{"compound": "bare Ru(0001)", "system": "reaction C6H9* + H2O → hexyne + OH* at a full inhibitor layer of 3-hexyne (bound by hexyne → C6H9* + ½ H2; 3.2 per nm²), 1.57 nm² cell", "method": "RPBE//r2SCAN+rVV10", "remark": "r2SCAN+rVV10 missed its lab check on layers' densities and losses", "reaction energy with the products still adsorbed, referenced to the separated reactants [eV]": 0.26, "reaction energy from the separated reactants to the separated products [eV]": 0.06, "reaction energy from the separated reactants to the separated products, with the surface annealed [eV]": -0.22, "energy cost of desorbing the volatile by-product [eV]": -0.20}
{"compound": "the reaction Mo(N(CH3)2)2* + O* → Mo(CH3NCH2)(N(CH3)2)* + OH* on Mo(111)", "method": "r2SCAN+rVV10//rev-vdW-DF2", "remark": "this method puts whole depositions too far uphill", "reaction energy at infinite separation of the adsorbed species [eV]": 0.36}